Compound & Space group & System & Theory & Remark & Result \\
\hline
Au2GeO2 & C2/c & - & MACE-MPA-0 (machine-learned potential) & - & formation energy per atom -0.50 eV atom⁻¹ \\
Hf2Zr4C3N3 & C2/m & -2.4% biaxial strain in the (100) plane & PBE & - & mean atomic volume 12.0 Å³ per atom \\
vacancy-ordered double perovskite Rb$_2$WCl$_6$ & Fm-3m, No. 225 & - & r2SCAN & - & bulk elastic modulus 15 GPa \\
RuCoNiSi$_6$ & I4mm, No. 107 & - & PW91 & - & calculated band gap E$_g$ 0.00 eV \\
PbSiCSn & P3m1 & - & rev-vdW-DF2 & - & electronic density of states near the Fermi level (within about 0.2 eV) 0.457 states/eV per atom \\
Li$_4$Er$_4$Co$_7$Ni$_3$ & R-3m, No. 166 & - & PBE & - & cell parameter a 4.986 Å; c lattice constant 35.81 Å \\
ordered Al$_{0.25}$In$_{0.75}$P$_{0.25}$As$_{0.75}$ & Pm, No. 6 & P = 4.5 GPa & LAK & - & electron band mass 0.11 m_0 \\
HfZrO4 & C2/m & - & PBEsol & without LO-TO splitting & maximum zone-center phonon frequency (no LO-TO splitting) 768 cm^-1 \\